Simulation summary

gaseous Se(tBu)Cl
functional: PBE0-D3(BJ)
Se-C distance (centre to ligand): 1.979 Å
Se-Cl distance (centre to ligand): 2.164 Å
intrinsic atomic orbital charge on the central Se: 0.21 e
Bader charge on the central Se: 0.34 e